DFT results

When Sc2SeS2 (space group Fddd, orthorhombic) is calculated with r²SCAN, the ρ_calc is 3.46 g/cm³, the ΔE vs. competing phases is 1 meV per atom and the cohesive energy E_c is 5.42 eV per atom.

When SrCa2Mg (space group Cmcm, orthorhombic) is calculated with r²SCAN, the ρ_calc is 1.92 g/cm³, the ΔE vs. competing phases is 47 meV per atom, the cohesive energy E_c is 1.92 eV per atom and the density of states at the Fermi level is 0.90 per eV per atom.

When TiVB2 (space group Amm2, orthorhombic) is calculated with r²SCAN, the ρ_calc is 5.14 g/cm³, the ΔE vs. competing phases is 17 meV per atom, the cohesive energy E_c is 6.33 eV per atom and the density of states at the Fermi level is 0.47 per eV per atom.

When ThRh4Zn3 (space group R-3m) is calculated with r²SCAN, the ρ_calc is 11.14 g/cm³, the ΔE vs. competing phases is 33 meV per atom, the cohesive energy E_c is 4.62 eV per atom and the density of states at the Fermi level is 0.38 per eV per atom.

We ran r²SCAN on Ag5Au4Sn (space group P-1, triclinic) and found that its ρ_calc is 13.38 g/cm³, its cohesive energy E_c is 3.16 eV per atom and its density of states at the Fermi level is 0.28 per eV per atom.

We ran r2SCAN+rVV10 on CaAl2O4 (space group P21/m) and found that its ρ_calc is 3.66 g/cm³, its ΔE vs. competing phases is -16 meV per atom and its cohesive energy E_c is 6.40 eV per atom. Experiment gives CaAl2O4 (P21/c) a density of 2.98 g/cm³.

When Co24Pt5 (space group I-43m) is calculated with GGA-PBEsol, the ρ_calc is 12.09 g/cm³, the ΔE vs. competing phases is 46 meV per atom and the density of states at the Fermi level is 1.04 per eV per atom.

We ran r²SCAN on Ca5Pd6Ge6 (space group Im-3m, cubic) and found that its ρ_calc is 6.27 g/cm³, its ΔE vs. competing phases is -23 meV per atom, its cohesive energy E_c is 4.26 eV per atom and its density of states at the Fermi level is 0.30 per eV per atom.